- Mg7Ge7C2N12 (#148), far configuration: GGA-PBE total magnetic moment per cell 2 Bohr magnetons, largest local spin magnetic moment μ_spin 0.411 Bohr magnetons
- InN, (11-20)-oriented surface, 3.5 Å thick: GGA-PBE computed electronic band gap 1.28 eV; vs experiment: bulk InN (wurtzite, P63mc): band gap = 0.69 eV (298 K)
- AuGe2 (Fm-3m), (311) surface, 3.7 Å film: GGA-PBEsol average nearest-neighbour interatomic distance 2.435 Å, slab thickness between the outermost nuclei 2.742 Å, closest atom–atom distance 2.424 Å
- RuTeSe (#31), As_Se, 1 in every 8 substituted: GGA-PBEsol lattice parameter a 3.856 Å, lattice constant b 6.173 Å, unit-cell edge length c 5.091 Å, average nearest-neighbor distance at the 4-coordinate dopant site 2.525 Å, volumetric strain based on volume per atom -0.127 %
- GeSi4C (#44), H_i⁰, 30 atoms per supercell, pure elements as reference: DFT-LDA defect formation enthalpy ΔHf -0.07 eV
- Mg2GeSiO6 (#146), Ga_Si, 1 in every 4 substituted: GGA-PBE lattice parameter a 4.941 Å, unit-cell edge length c 13.87 Å, average nearest-neighbor distance at the 6-coordinate dopant site 1.995 Å, volumetric strain based on volume per atom 2.143 %
- TaWSi4, (010) film, about 8 Å thick ({001} on the underlying tetragonal axes): GGA-PBEsol computed electronic band gap 0.00 eV
- δ1-MoN, (11-20)-oriented surface, 7.2 Å thick: DFT-LDA (remark: doubtful: it includes the strain energy of another functional's geometry) E_surf 2.50 J m⁻²
- Ru, (10-10)-oriented surface, 11.8 Å thick: EAM (force field) E_surf 2.93 J m⁻²
- Al2SbAs (P-4m2): GGA-PBE mass per unit volume 3.886 g/cm3, average nearest-neighbour interatomic distance 2.560 Å, average nearest-neighbor distance around Sb (CN = 4) 2.658 Å, average nearest-neighbor distance around As (CN = 4) 2.527 Å
- Na4Li2MnCl8 (I4/mmm): GGA-PBE lattice parameter a 7.825 Å, unit-cell edge length c 11.07 Å
- Pd, (001)-oriented surface, 5.9 Å thick: revPBE N(E) within ~0.2 eV of EF 2.278 states/eV per atom